Calculated properties

compound & space group & system & theory & remark & result \\
\hline
NbS & P$\bar{6}$m2, hexagonal & relaxed using the r2SCAN functional & r2SCAN + spin-orbit coupling + Boltzmann transport with a constant relaxation time & the same calculation in r2SCAN missed its lab check on Hall coefficients for a constant mean free path & ordinary weak-field Hall coefficient at 295 K (negative if electron-like) (field along a) -0.781 ×10⁻¹⁰ m³/C; ordinary weak-field Hall coefficient at 295 K (negative if electron-like) (field along c) -2.06 ×10⁻¹⁰ m³/C; ordinary weak-field Hall coefficient at 295 K (negative if electron-like) (averaged over directions) -1.21 ×10⁻¹⁰ m³/C \\
Ba3Ga2Al3 & P63/mmc & r2SCAN structure & r2SCAN + spin-orbit coupling + Boltzmann transport with a constant mean free path & the same calculation in r2SCAN missed its lab check; a component's sign depends on the scattering that is assumed & ordinary weak-field Hall coefficient at 295 K (negative if electron-like) (field along a) 11.2 ×10⁻¹⁰ m³/C; ordinary weak-field Hall coefficient at 295 K (negative if electron-like) (field along c) 4.94 ×10⁻¹⁰ m³/C; ordinary weak-field Hall coefficient at 295 K (negative if electron-like) (averaged over directions) 9.09 ×10⁻¹⁰ m³/C \\
NbPtSi & Pnma, orthorhombic & r²SCAN meta-GGA geometry, axes labelled c, a, b from longest to shortest & r2SCAN + spin-orbit coupling + Boltzmann transport with a constant mean free path & the same calculation in r2SCAN missed its lab check & ordinary weak-field Hall coefficient at 295 K (negative if electron-like) (field along a) -2.32 ×10⁻¹⁰ m³/C; ordinary weak-field Hall coefficient at 295 K (negative if electron-like) (field along b) -8.37 ×10⁻¹⁰ m³/C; ordinary weak-field Hall coefficient at 295 K (negative if electron-like) (field along c) 1.22 ×10⁻¹⁰ m³/C; ordinary weak-field Hall coefficient at 295 K (negative if electron-like) (averaged over directions) -3.16 ×10⁻¹⁰ m³/C \\
Zr$_{5}$CdPb$_{3}$ & P6$_{3}$/mcm, hexagonal & relaxed using the r2SCAN functional & r2SCAN + Boltzmann transport with a constant relaxation time & this method missed its lab check on Hall coefficients for a constant mean free path; so anisotropic that a polycrystal's value can lie far from the mean & ordinary weak-field Hall coefficient at 295 K (negative if electron-like) (field along a) -5.52 ×10⁻¹⁰ m³/C; ordinary weak-field Hall coefficient at 295 K (negative if electron-like) (field along c) 13.4 ×10⁻¹⁰ m³/C; ordinary weak-field Hall coefficient at 295 K (negative if electron-like) (averaged over directions) 0.774 ×10⁻¹⁰ m³/C \\